HfTeSe [P3m1, no. 156] / HSE06 with spin-orbit coupling / HSE06 band gap reduction due to spin-orbit coupling: 0.29 eV
BaGaBi2 [Cccm, no. 66] / HSE06 with spin-orbit coupling / HSE06 band gap reduction due to spin-orbit coupling: 0.00 eV
Au2Bi [Fd-3m] / HSE06 with spin-orbit coupling / HSE06 band gap reduction due to spin-orbit coupling: 0.00 eV
Bi3InTe6 [R3m, no. 160] / HSE06 with spin-orbit coupling / HSE06 band gap reduction due to spin-orbit coupling: 0.49 eV
Sc4GeSe3 [Pm-3m, no. 221] / HSE06 with spin-orbit coupling / HSE06 band gap reduction due to spin-orbit coupling: 0.00 eV